r2SCAN meta-GGA run on Sn₂Se₃Te (space group P-3m1) finished: density of states within about 0.4 eV of the Fermi level = 0.164 states/eV per atom